{"compound": "Ni3Sn2Sb (110) surface", "space_group": "Cmcm, No. 63", "system": "11.8 Å slab", "method": "LDA", "remark": "doubtful: it includes the strain energy of another functional's geometry", "surface formation energy [J m⁻²]": 1.47}
{"compound": "Y6SbTe3S2 (010) surface", "space_group": "C2/m, No. 12", "system": "18.5 Å slab", "method": "HSE06", "remark": "doubtful: it includes the strain energy of another functional's geometry", "surface formation energy [J m⁻²]": 0.94}
{"compound": "Nb2CN", "space_group": "Cmc21", "system": "(110) surface, 12.4 Å film", "method": "PBEsol", "surface formation energy [J m⁻²]": 2.83}
{"compound": "SrNi2ZnF8 (010) surface", "space_group": "Cmmm, No. 65", "system": "10.5 Å slab", "method": "WC", "remark": "doubtful: it includes the strain energy of another functional's geometry", "surface formation energy [J m⁻²]": 0.42}